DFT results

Task: estimate the transition-state theory on r2SCAN+rVV10 with PBEsol's prefactor result for Mg adatom at a close-packed Ta(110) step (remark: this method missed its lab check on barriers; the slab's magnetism may be an artefact; only a scale, as the barrier is under 3 kT).
Answer: rate constant k(400 °C) per path for hops along the step's lower edge 1.8e+11 s⁻¹

Task: estimate the HISS result for a copper substitutional on yttrium in cubic yttria (Y site type: 6 × O at mean 2.28 Å, spin polarization 2 μB at q = +2 and 1 μB at q = +1) (remark: the same atoms are lower as another defect).
Answer: configuration coordinate displacement ΔQ for the +2/+1 transition 2.68 amu^½ Å and maximum atomic displacement between charge states +2 and +1 0.17 Å

Q: What does HSE06 on r2SCAN geometries give for a Ga atom (bonded to 5 O; 2.52 Å from the defect) at interstitial H (charge +1; as a hydroxyl; nearest metals Ga at 2.3 Å, Ga at 2.5 Å, In at 2.5 Å, Ga at 2.6 Å and Ga at 3.0 Å) in amorphous InGaO_x (In/Ga = 1/5) (remark: such values missed their lab check; a learned potential made the glass; the sign means little, as η is near 1)?
A: The ⁷¹Ga quadrupole coupling C_Q (eQV_zz/h) is 15.7 MHz.

Q: What does DFT (r2SCAN) give for an O atom (bonded to 2 In and 1 Zn; 3.01 Å from the defect) at an O vacancy (charge 0; the missing O was bonded to 3 In; nearest metals In at 1.9 Å, In at 1.9 Å, In at 2.5 Å, In at 3.0 Å and Ga at 3.4 Å) in non-crystalline In–Ga–Zn oxide with [In]:[Ga]:[Zn] = 3:2:1 (remark: such values missed their lab check; a learned potential made the glass)?
A: The C_Q(¹⁷O) is 4.39 MHz and the asymmetry parameter η of the electric field gradient tensor is 0.32.

Q: What does r2SCAN ΔSCF give for an osmium substitutional on zirconium in m-zirconium dioxide (charge -2, atom: O with 3 Zr at 2.13 to 2.29 Å and 1 Os at 2.32 Å, 2.3 Å from the defect) (remark: such values missed their lab check)?
A: The O 1s XPS chemical shift vs. the equivalent site in the defect-free crystal is -0.75 eV, the O 1s core-level binding energy shift relative to the average over O sites in the perfect crystal is -0.53 eV, the initial-state contribution to the O 1s core-level shift relative to the same site in the perfect crystal is -0.51 eV and the screening contribution to the O 1s binding-energy shift with respect to the corresponding site in the pristine crystal is -0.24 eV.

Task: estimate the DFT (r2SCAN) result for an O atom (bonded to 2 In and 2 Zn; 3.54 Å from the defect) at an O vacancy (charge +2; the missing O was bonded to 1 In, 1 Ga and 1 Zn; nearest metals In at 2.3 Å, Zn at 2.7 Å, Zn at 2.7 Å, Ga at 3.2 Å and Ga at 3.4 Å) in non-crystalline In–Ga–Zn oxide with [In]:[Ga]:[Zn] = 4:2:3 (remark: such values missed their lab check; a learned potential made the glass; includes a lasting rearrangement of the glass).
Answer: C_Q(¹⁷O) -3.49 MHz and asymmetry parameter η of the electric field gradient tensor 0.16

Q: What does HSE06 on r2SCAN geometries give for an H atom (of a hydroxyl; nearest O at 0.979 and 2.19 Å; its O has Ga at 1.86 Å (which has 4 O), Ga at 2.00 Å (5 O)) at interstitial H (charge -1; as a hydroxyl; nearest metals Ga at 2.4 Å, Ga at 2.6 Å, Ga at 2.9 Å, Zn at 3.0 Å and Ga at 3.1 Å) in amorphous GaZnO_x (Ga/Zn = 2/1) (remark: such values missed their lab check, which had only other elements; a learned potential made the glass; metals trap two of the electrons)?
A: The ²H quadrupolar coupling constant (C_Q) is 0.255 MHz and the asymmetry parameter η of the electric field gradient tensor is 0.09.

Q: What does r2SCAN molecular dynamics give for the recoil ejection of Cl from the surface of initially clean Al(111) with 3.6 Cl atoms added per nm² (Cl knocked outward at 0° to the surface normal, no atom higher, 1 Cl-Al bond to the substrate, 0.83 nm² supercell at 0 K) (remark: this method missed its lab check on differences between elements' cohesive energies)?
A: The threshold recoil energy (at which the Cl leaves as fragment of 1 Cl and 1 Al) is 4.03 eV.

Task: estimate the DFT (r2SCAN) result for As on N's site next to interstitial N in wurtzite GaN in P63mc (net spin 0 μB at charge +3 and 1 μB at charge +2) (remark: it has rearranged away from the named sites; one charge is never the lowest (negative U); from an extrapolated curve; such values missed their lab check).
Answer: energy released on relaxing charge state +2 from the equilibrium geometry of charge state +3 to its own 1.71 eV

Task: estimate the PBEsol on HSE06 geometries result for a fluorine substitutional on carbon adjacent to a carbon antisite on the silicon site in 4H-silicon carbide in P6_3mc (4H polytype, charge 0, spin 1/2, on the hexagonal site of Si and the quasi-cubic site of C, about Cs symmetry, nucleus: C with 1 C at 1.57 Å and 3 Si at 1.90 to 1.95 Å, 1.57 Å from the atom with the most spin, mean of 2 alike).
Answer: isotropic ¹³C hyperfine coupling constant -10.6 MHz, anisotropic ¹³C HFC A_aniso (A∥ = A_iso + 2A_aniso) 2.19 MHz and local spin population from Voronoi analysis 0.026 electrons

Task: estimate the HSE06 ΔSCF on r2SCAN+rVV10 geometries result for an F atom (bonded to Mo, and to 2 Zn of the surface) of intact adsorbed MoF6 on wurtzite ZnO(10-10) face after fluorination to 11.9 F atoms per nm² (coverage 0.75 × 10¹⁴ cm⁻²) (remark: not checked against measurements; the surface is metastable, as it has a lower form; partly dissociated, with a bond stretched by over 18%; at best metastable, as a reacted form is lower; a bond of the surface opens).
Answer: chemical shift ΔE_b of the fluorine 1s binding energy relative to fluorine bonded to molybdenum in MoF6 vapour -0.85 eV

Task: estimate the hybrid DFT (HSE06) result for interstitial C near the interface of Al2O3 on 4H-SiC(0001) (4.4 Å into the amorphous Al2O3 from interface 2, the C face, (000-1), of 4H-SiC against Al2O3, bonded to 1 Al + 2 O at charge +2, bonded to 3 Al + 1 O at charge -2) (remark: one site in one model; includes a wider rearrangement of the stack; this method missed its lab check; includes rebonding).
Answer: configuration coordinate displacement ΔQ for the +2/0 transition 22.7 amu^½ Å

Q: What does HSE06-D3(BJ)//r2SCAN+rVV10 give for the etch step (*Si)2(*SiH)Si• + Br2(g) → (*Si)2(*SiH)SiBr + Br(g) (the dangling bond taking Br from Br2) on Si(100)-2×1 with the dangling bond of every dimer atom saturated by one H (cell area 1.18 nm²) (remark: not checked against measurements; its electronic state is in doubt; without the halogen atom's spin-orbit coupling)?
A: The energy change on forming the adsorbed products from the separated reactants is -2.01 eV.

Task: estimate the LAK on r2SCAN geometries result for an O atom (bonded to 2 In and 2 Ga at 1.85 to 2.49 Å) in amorphous InGaO_x (In/Ga = 1/1) (defect-free quenched configuration #7) (remark: such values missed their lab check; a learned potential made the glass).
Answer: C_Q(¹⁷O) 3.19 MHz

Task: estimate the r2SCAN+rVV10 result for the band of the wag of NH2 bonded to Hf (2 modes per cell) at the reacting site before the step N-H* + N-Hf(NH2)3* → (N)2Hf(NH2)2* + NH3 (earlier: HfCl4 binds at N-H and loses Cl as HCl, then NH3 replaces the grafted group's Cl with NH2, releasing HCl (three times)) on β-Si3N4(0001) with surface densities of 6.0 nm⁻² for NH2 and 6.0 nm⁻² for NH (1.5 nm² surface cell) (remark: such values missed their lab check in r2SCAN+rVV10; less sure, as it couples to atoms that were held).
Answer: lower end of the band's harmonic frequency range 451 cm⁻¹, ω_harm (highest mode of the band) 479 cm⁻¹, harmonic wavenumber ν̃ probed by a surface-normal electric field 474 cm⁻¹ and harmonic IR band position for light polarized parallel to the surface 451 cm⁻¹

Q: What does hybrid DFT (HSE06) give for a-In-Ti-O (In:Ti = 5:1) containing an H_i defect (155-atom cell, configuration 3) (remark: a learned potential made the glass; the activation energy is too high, to judge by measurements on In-Ga-Zn oxides)?
A: The E_m (long-range, from the deepest site), q = +1 is 1.35 eV.